Simulation summary

Q: What does r2SCAN meta-GGA give for trigonal In6As3SbP2 (P31m, trigonal)?
A: The enthalpy of formation is -0.35 eV/atom.